According to PBEsol on r2SCAN+rVV10 geometries, a substrate-free cubic CeO2 film (Fm-3m fluorite phase, (111) orientation, 6 cation layers) (p(1×2), clean surfaces, 1 Zr on Ce sites per 102 Å², dopants one cation layer below the surface) (remark: not checked against measurements) has a solution energy (taking up monoclinic ZrO2 and giving off fluorite CeO2) of 0.567 eV per Zr and a dopant-induced shift in the vacuum-level step ΔE_vac (dopant side minus far side) of 0.00 eV.